Simulation summary

Task: estimate the DFT (PBEsol) result for Sr2Ag4Si3 (space group I-4m2).
Answer: volume 21.5 Å³ per atom

Q: What does SevenNet-l3i5 (machine-learned potential) give for Cd6Zn (space group R-3)?
A: The volume is 22.1 Å³ per atom.